NbMnGe4 (C2/m) by MACE-MPA-0 (machine-learned potential) => shear modulus (VRH average) 58.36 GPa, isotropic Young's modulus in the Voigt–Reuss–Hill (VRH) scheme 144.4 GPa
InGaAl4P6 (P3m1) by GFN1-xTB (tight binding) => shear modulus (VRH average) 33.54 GPa, isotropic Young's modulus in the Voigt–Reuss–Hill (VRH) scheme 86.81 GPa, elastic stiffness coefficient c11 119.9 GPa, elastic stiffness coefficient c12 47.98 GPa, elastic stiffness coefficient c13 41.35 GPa, elastic stiffness coefficient c33 131.5 GPa
Hf2CSi (Pmn21) by PET-MAD-S 1.6 (machine-learned potential) => shear modulus (VRH average) 90.59 GPa, isotropic Young's modulus in the Voigt–Reuss–Hill (VRH) scheme 222.6 GPa, νH 0.228, aggregate compressional wave velocity VP 5.021 km/s, transverse sound velocity vt of the polycrystalline aggregate 2.979 km/s, elastic-constant Debye temperature TD 388.6 K
GaAlN2 (Pmn21) by DFT (PBE) => shear modulus (VRH average) 112.5 GPa, isotropic Young's modulus in the Voigt–Reuss–Hill (VRH) scheme 280.0 GPa, νH 0.245, estimated Vickers hardness (empirical correlation) 16.98 GPa, aggregate compressional wave velocity VP 8.482 km/s, transverse sound velocity vt of the polycrystalline aggregate 4.930 km/s
Ru2PtAg (P3m1) by MACE-MPA-0 (machine-learned potential) => shear modulus (VRH average) 86.83 GPa, isotropic Young's modulus in the Voigt–Reuss–Hill (VRH) scheme 229.6 GPa, elastic stiffness coefficient c11 432.8 GPa, elastic stiffness coefficient c12 163.6 GPa, elastic stiffness coefficient c13 114.5 GPa, elastic stiffness coefficient c33 317.4 GPa
TaVC (P3m1) by MACE-MPA-0 (machine-learned potential) => shear modulus (VRH average) 103.0 GPa, isotropic Young's modulus in the Voigt–Reuss–Hill (VRH) scheme 271.3 GPa, elastic stiffness coefficient c11 412.3 GPa, elastic stiffness coefficient c12 141.1 GPa, elastic stiffness coefficient c13 168.6 GPa, elastic stiffness coefficient c33 454.5 GPa
NaCaLaI6 (P312) by PET-OMat-S+D3(BJ) (machine-learned potential) => shear modulus (VRH average) 7.83 GPa, isotropic Young's modulus in the Voigt–Reuss–Hill (VRH) scheme 20.82 GPa, elastic stiffness coefficient c11 28.51 GPa, elastic stiffness coefficient c12 15.08 GPa, elastic stiffness coefficient c13 16.95 GPa, elastic stiffness coefficient c33 28.27 GPa
Li4CuAg3S4 (I-42m) by PET-OMAD-S (machine-learned potential) => shear modulus (VRH average) 21.22 GPa, isotropic Young's modulus in the Voigt–Reuss–Hill (VRH) scheme 57.20 GPa, largest normal-mode wavenumber at the simulation cell's Brillouin-zone center 388.0 cm⁻¹, alloy formation enthalpy from the P42/mmc parent compounds LiCuS and LiAgS 0.930 meV/atom
Pt2NiTe3 (C2/m) by MACE-MPA-0 (machine-learned potential) => shear modulus (VRH average) 13.78 GPa, isotropic Young's modulus in the Voigt–Reuss–Hill (VRH) scheme 37.74 GPa
HfTi4VN6 (P3m1) by PET-MAD-S 1.6 (machine-learned potential) => shear modulus (VRH average) 149.1 GPa, isotropic Young's modulus in the Voigt–Reuss–Hill (VRH) scheme 374.1 GPa, elastic stiffness coefficient c11 434.4 GPa, elastic stiffness coefficient c12 140.7 GPa, elastic stiffness coefficient c13 180.8 GPa, elastic stiffness coefficient c33 412.7 GPa
Sc3CdC (Pm-3m) by SevenNet-l3i5 (machine-learned potential) => shear modulus (VRH average) 45.60 GPa, isotropic Young's modulus in the Voigt–Reuss–Hill (VRH) scheme 117.2 GPa, elastic stiffness coefficient c11 174.6 GPa, elastic stiffness coefficient c12 48.96 GPa, elastic stiffness coefficient c44 36.73 GPa
HfNb2 (P-3m1) by PET-OMAD-S (machine-learned potential) => shear modulus (VRH average) 18.81 GPa, isotropic Young's modulus in the Voigt–Reuss–Hill (VRH) scheme 53.70 GPa, elastic stiffness coefficient c11 147.2 GPa, elastic stiffness coefficient c12 122.5 GPa, elastic stiffness coefficient c13 106.0 GPa, elastic stiffness coefficient c33 145.7 GPa
AlIn2GaO6 (R3) by SevenNet-l3i5 (machine-learned potential) => shear modulus (VRH average) 76.79 GPa, isotropic Young's modulus in the Voigt–Reuss–Hill (VRH) scheme 201.9 GPa, elastic stiffness coefficient c11 316.7 GPa, elastic stiffness coefficient c12 159.1 GPa, elastic stiffness coefficient c13 110.8 GPa, elastic stiffness coefficient c33 260.3 GPa
TeSe5 (C2) by PBE+D3(BJ) => shear modulus (VRH average) 20.12 GPa, isotropic Young's modulus in the Voigt–Reuss–Hill (VRH) scheme 49.31 GPa, νH 0.225
AlIn3Ga4As8 (P3m1) by PET-MAD-S 1.6 (machine-learned potential) => shear modulus (VRH average) 33.79 GPa, isotropic Young's modulus in the Voigt–Reuss–Hill (VRH) scheme 85.40 GPa, elastic stiffness coefficient c11 107.7 GPa, elastic stiffness coefficient c12 41.49 GPa, elastic stiffness coefficient c13 27.66 GPa, elastic stiffness coefficient c33 133.7 GPa
CoCu (C2/m) by MEAM (force field) => shear modulus (VRH average) 67.22 GPa, isotropic Young's modulus in the Voigt–Reuss–Hill (VRH) scheme 178.2 GPa
Sn2S3Se (R-3m) by DFT (r2SCAN) => shear modulus (VRH average) 28.05 GPa, isotropic Young's modulus in the Voigt–Reuss–Hill (VRH) scheme 69.14 GPa, elastic stiffness coefficient c11 82.37 GPa, elastic stiffness coefficient c12 23.43 GPa, elastic stiffness coefficient c13 20.48 GPa, elastic stiffness coefficient c33 94.69 GPa
zinc-blende SiGe (F-43m) by GFN1-xTB (tight binding) => shear modulus (VRH average) 39.14 GPa, isotropic Young's modulus in the Voigt–Reuss–Hill (VRH) scheme 100.3 GPa, elastic stiffness coefficient c11 114.4 GPa, elastic stiffness coefficient c12 57.32 GPa, elastic stiffness coefficient c44 48.37 GPa, νH 0.281
Hf2ZrS4Se2 (Cm) by PET-OMat-S+D3(BJ) (machine-learned potential) => shear modulus (VRH average) 27.07 GPa, isotropic Young's modulus in the Voigt–Reuss–Hill (VRH) scheme 65.75 GPa, largest normal-mode wavenumber at the simulation cell's Brillouin-zone center 321.1 cm⁻¹, alloy formation enthalpy from the C2/m parent compounds Hf3S4Se2 and Zr3S4Se2 1.646 meV/atom
LaScAlGaO6 (R3) by DFT (PBEsol) => shear modulus (VRH average) 90.08 GPa, isotropic Young's modulus in the Voigt–Reuss–Hill (VRH) scheme 231.4 GPa, elastic stiffness coefficient c11 336.6 GPa, elastic stiffness coefficient c12 145.3 GPa, elastic stiffness coefficient c13 96.97 GPa, elastic stiffness coefficient c33 276.9 GPa
Sc3Al2N5 (C2/m) by SevenNet-0 (machine-learned potential) => shear modulus (VRH average) 129.4 GPa, isotropic Young's modulus in the Voigt–Reuss–Hill (VRH) scheme 330.6 GPa, largest normal-mode wavenumber at the simulation cell's Brillouin-zone center 632.0 cm⁻¹, νH 0.277, aggregate compressional wave velocity VP 10.09 km/s, transverse sound velocity vt of the polycrystalline aggregate 5.598 km/s
Ga2Al3P4As (R3m) by PET-OMat-S (machine-learned potential) => shear modulus (VRH average) 46.51 GPa, isotropic Young's modulus in the Voigt–Reuss–Hill (VRH) scheme 116.0 GPa, elastic stiffness coefficient c11 146.3 GPa, elastic stiffness coefficient c12 46.24 GPa, elastic stiffness coefficient c13 36.16 GPa, elastic stiffness coefficient c33 156.1 GPa
Li4PCl (R-3m) by DFT (PBEsol) => shear modulus (VRH average) 18.38 GPa, isotropic Young's modulus in the Voigt–Reuss–Hill (VRH) scheme 43.94 GPa, elastic stiffness coefficient c11 68.39 GPa, elastic stiffness coefficient c12 12.98 GPa, elastic stiffness coefficient c13 7.79 GPa
Mg2Cd4SeTe5 (Cm) by MACE-MPA-0+D3(BJ) (machine-learned potential) => shear modulus (VRH average) 11.22 GPa, isotropic Young's modulus in the Voigt–Reuss–Hill (VRH) scheme 30.71 GPa, largest normal-mode wavenumber at the simulation cell's Brillouin-zone center 275.2 cm⁻¹, alloy formation enthalpy from the Cm parent compounds Cd6SeTe5 and Mg6SeTe5 7.396 meV/atom
Ti3TaNi2Al6 (P2/m) by SevenNet-0 (machine-learned potential) => shear modulus (VRH average) 30.74 GPa, isotropic Young's modulus in the Voigt–Reuss–Hill (VRH) scheme 86.23 GPa
SrCaAsBr (P4/mmm) by PET-OMAD-S+D3(BJ) (machine-learned potential) => shear modulus (VRH average) 25.69 GPa, isotropic Young's modulus in the Voigt–Reuss–Hill (VRH) scheme 63.23 GPa, elastic stiffness coefficient c11 66.11 GPa, elastic stiffness coefficient c12 40.82 GPa, elastic stiffness coefficient c13 4.08 GPa, elastic stiffness coefficient c33 123.0 GPa
Hf2Zr2TiAlN6 (C2) by SevenNet-0 (machine-learned potential) => shear modulus (VRH average) 117.9 GPa, isotropic Young's modulus in the Voigt–Reuss–Hill (VRH) scheme 308.1 GPa, largest normal-mode wavenumber at the simulation cell's Brillouin-zone center 581.0 cm⁻¹, alloy formation enthalpy from the C2 parent compounds HfZrTiN3 and HfZrAlN3 -2.208 meV/atom, νH 0.307, aggregate compressional wave velocity VP 7.013 km/s
Ta2Si3C5 (I-4m2) by MACE-MPA-0 (machine-learned potential) => shear modulus (VRH average) 44.60 GPa, isotropic Young's modulus in the Voigt–Reuss–Hill (VRH) scheme 122.6 GPa, elastic stiffness coefficient c11 295.4 GPa, elastic stiffness coefficient c12 65.16 GPa, elastic stiffness coefficient c13 122.6 GPa, elastic stiffness coefficient c33 258.9 GPa
CuInSTe (I212121) by DFT (PBE) => shear modulus (VRH average) 20.90 GPa, isotropic Young's modulus in the Voigt–Reuss–Hill (VRH) scheme 55.28 GPa
BaCuRuAs2 (I-4m2) by MACE-MPA-0 (machine-learned potential) => shear modulus (VRH average) 26.56 GPa, isotropic Young's modulus in the Voigt–Reuss–Hill (VRH) scheme 69.46 GPa, elastic stiffness coefficient c11 97.40 GPa, elastic stiffness coefficient c12 33.24 GPa, elastic stiffness coefficient c13 49.74 GPa, elastic stiffness coefficient c33 81.31 GPa
FeCoPd4 (Cm) by EAM (force field) => shear modulus (VRH average) 51.53 GPa, isotropic Young's modulus in the Voigt–Reuss–Hill (VRH) scheme 141.5 GPa, largest normal-mode wavenumber at the simulation cell's Brillouin-zone center 230.4 cm⁻¹, alloy formation enthalpy from the Cm parent compounds FeCo5 and FePd5 11.98 meV/atom, νH 0.373, aggregate compressional wave velocity VP 4.838 km/s
Na6ZnSe3S (P63mc) by PET-OMat-S (machine-learned potential) => shear modulus (VRH average) 11.40 GPa, isotropic Young's modulus in the Voigt–Reuss–Hill (VRH) scheme 29.91 GPa, elastic stiffness coefficient c11 43.22 GPa, elastic stiffness coefficient c12 23.17 GPa, elastic stiffness coefficient c13 16.78 GPa, elastic stiffness coefficient c33 39.84 GPa